{"compound": "aqueous SiH2F-H + OH⁻ reaction (Si-H bond broken)", "system": "3 further explicit waters, etchant at 1 mol/L, associative path", "method": "B3LYP-D4/C-PCM", "remark": "this method missed its lab check", "Gibbs free energy at 25 °C of the upper point relative to the lower point (points taken from the ωB97M-V barrier) [kJ mol⁻¹]": 56.8}
{"compound": "the aqueous cleavage of the Si-O bond of Si(OH)3-OZr(OH)3 (a cluster model of a silicate of Zr) by HF with H3O⁺", "system": "3 further explicit waters, etchant at 1 mol/L, its parts already together, associative path", "method": "B3LYP-D4/C-PCM", "remark": "this method missed its lab check; the metal has fewer neighbors than in many solids, so may react far more easily than its film; the metal may hold too few waters; forms with a further bridge, which can be much lower, were left out", "Gibbs free energy at 25 °C of the upper point relative to the lower point (points taken from the ωB97M-V barrier) [kJ mol⁻¹]": 65.5}
{"compound": "HF attack on a SiH2(OH)-GeH3 cluster representing SiGe with Si–Ge bond rupture in aqueous medium", "system": "3 further explicit waters, etchant at 1 mol/L, associative path", "method": "B3LYP-D4/C-PCM", "remark": "this method missed its lab check; ωB97M-V's barriers for Ge and SiGe are far above those from measured etch rates", "Gibbs free energy at 25 °C of the upper point relative to the lower point (points taken from the ωB97M-V barrier) [kJ mol⁻¹]": 74.3}
{"compound": "aqueous cleavage of the Si-N bond of Si(NHSiH3)3-NH2 (a cluster model of silicon nitride) by H2O2 (keeping its O-O bond)", "system": "3 further explicit waters, etchant at 1 mol/L, associative path", "method": "B3LYP-D4/C-PCM", "remark": "this method missed its lab check; ωB97M-V's Si-N barriers are far below those from measured etch rates", "Gibbs free energy at 25 °C of the upper point relative to the lower point (points taken from the ωB97M-V barrier) [kJ mol⁻¹]": 56.4}
{"compound": "the aqueous cleavage of the Si-N bond of Si(OH)2-NH in the ring Si(OH)2NH(SiH2NH)2 (a cluster model of silicon nitride) by water (helped by H3PO4)", "system": "3 further explicit waters, etchant at 1 mol/L, associative path", "method": "B3LYP-D4/C-PCM", "remark": "this method missed its lab check; ωB97M-V's Si-N barriers are far below those from measured etch rates", "Gibbs free energy at 25 °C of the upper point relative to the lower point (points taken from the ωB97M-V barrier) [kJ mol⁻¹]": 37.1}
{"compound": "water-induced Si–Si bond scission in the Si(OH)3-SiH3 cluster model of silicon in aqueous solution", "system": "1 further explicit water, in pure water, associative path", "method": "B3LYP-D4/C-PCM", "remark": "this method missed its lab check", "Gibbs free energy at 25 °C of the upper point relative to the lower point (points taken from the ωB97M-V barrier) [kJ mol⁻¹]": 130.4}
{"compound": "the aqueous oxidation of the Si-H bond of Si(SiH3)2(OH)-H (a cluster model of silicon) by HO2⁻", "system": "3 further explicit waters, etchant at 1 mol/L, multistep oxidation", "method": "B3LYP-D4/C-PCM", "remark": "this method missed its lab check", "Gibbs free energy at 25 °C of the upper point relative to the lower point (points taken from the ωB97M-V barrier) [kJ mol⁻¹]": 62.6}
{"compound": "reaction of H3O⁺(aq) with the GaN model cluster Ga(OH)2(H2O)-NH2 that hydrolyzes the Ga–N bond", "system": "3 further explicit waters, etchant at 1 mol/L, hydrolysis", "method": "B3LYP-D4/C-PCM", "remark": "this method missed its lab check; the metal has fewer neighbors than in many solids, so may react far more easily than its film; the metal may hold too few waters; ωB97M-V's barriers on metals are below measured ones", "Gibbs free energy at 25 °C of the upper point relative to the lower point (points taken from the ωB97M-V barrier) [kJ mol⁻¹]": 51.3}
{"compound": "aqueous cleavage of the Si-O bond of SiF2-O in the ring SiF2O(SiH2O)4 (a cluster model of SiO2) by OH⁻", "system": "3 further explicit waters, etchant at 1 mol/L, associative path", "method": "B3LYP-D4/C-PCM", "remark": "this method missed its lab check", "Gibbs free energy at 25 °C of the upper point relative to the lower point (points taken from the ωB97M-V barrier) [kJ mol⁻¹]": 50.0}
{"compound": "the aqueous oxidation of the In-P bond of In(OH)2(H2O)-PH2 (a cluster model of InP) by H2O2 with H3O⁺", "system": "3 further explicit waters, etchant at 1 mol/L, its parts already together, multistep oxidation", "method": "B3LYP-D4/C-PCM", "remark": "this method missed its lab check; the metal has fewer neighbors than in many solids, so may react far more easily than its film; the metal may hold too few waters; ωB97M-V's barriers on metals are below measured ones", "Gibbs free energy at 25 °C of the upper point relative to the lower point (points taken from the ωB97M-V barrier) [kJ mol⁻¹]": 93.7}
{"compound": "wet-etch step in which aqueous OH⁻ and N(CH3)4⁺ together break the Si-O bond of the SiO2 model Si(OH)F2-OSiH3", "system": "3 further explicit waters, etchant at 1 mol/L, its parts already together, associative path", "method": "B3LYP-D4/C-PCM", "remark": "this method missed its lab check", "Gibbs free energy at 25 °C of the upper point relative to the lower point (points taken from the ωB97M-V barrier) [kJ mol⁻¹]": 56.4}
{"compound": "the aqueous cleavage of the Si-O bond of Si(OSiH3)F2-OSiH3 (a cluster model of SiO2) by OH⁻ with N(CH3)4⁺", "system": "3 further explicit waters, etchant at 1 mol/L, its parts already together, associative path", "method": "B3LYP-D4/C-PCM", "remark": "this method missed its lab check", "Gibbs free energy at 25 °C of the upper point relative to the lower point (points taken from the ωB97M-V barrier) [kJ mol⁻¹]": 59.4}
{"compound": "Si-N bond scission by aqueous H3PO4 in Si(NHSiH3)2(NH2)-NH2 (a model cluster for Si3N4)", "system": "3 further explicit waters, etchant at 1 mol/L, associative path", "method": "B3LYP-D4/C-PCM", "remark": "this method missed its lab check; ωB97M-V's Si-N barriers are far below those from measured etch rates", "Gibbs free energy at 25 °C of the upper point relative to the lower point (points taken from the ωB97M-V barrier) [kJ mol⁻¹]": 33.7}
{"compound": "the aqueous cleavage of the Mo-O bond of MoO2(OH)-OMoO2OH (a cluster model of MoO3) by NH3", "system": "3 further explicit waters, etchant at 1 mol/L, a path on which the metal first binds the new group", "method": "B3LYP-D4/C-PCM", "remark": "this method missed its lab check; the metal has fewer neighbors than in many solids, so may react far more easily than its film; the metal may hold too few waters; ωB97M-V's barriers on metals are below measured ones; forms with a further bridge, which can be much lower, were left out", "Gibbs free energy at 25 °C of the upper point relative to the lower point (points taken from the ωB97M-V barrier) [kJ mol⁻¹]": 83.3}
{"compound": "SiF3-OB(OH)2 + H3PO4 reaction in water (Si–O cleavage, borosilicate glass cluster model)", "system": "3 further explicit waters, etchant at 1 mol/L, associative path", "method": "B3LYP-D4/C-PCM", "remark": "this method missed its lab check; rough, as its top isn't a saddle", "Gibbs free energy at 25 °C of the upper point relative to the lower point (points taken from the ωB97M-V barrier) [kJ mol⁻¹]": 14.9}
{"compound": "aqueous cleavage of the Si-B bond of SiH2(OH)-BH3⁻ (a cluster model of boron-doped silicon) by OH⁻", "system": "3 further explicit waters, etchant at 1 mol/L, direct path with no adduct", "method": "B3LYP-D4/C-PCM", "remark": "this method missed its lab check; continuum solvation is poor at so high a charge", "Gibbs free energy at 25 °C of the upper point relative to the lower point (points taken from the ωB97M-V barrier) [kJ mol⁻¹]": 145.8}